Compound, Space group, System, Functional, Remark, Pair binding energy (positive when binding is favorable) [eV]
cubic copper, "Fm-3m, no. 225", "interstitial oxygen atom paired with a substitutional phosphorus atom on the copper site, 108-site supercell, 1.64 Å apart, sharing no host neighbours, O beside 4 Cu", RPBE on rescaled r2SCAN geometries, not checked against measurements, 0.555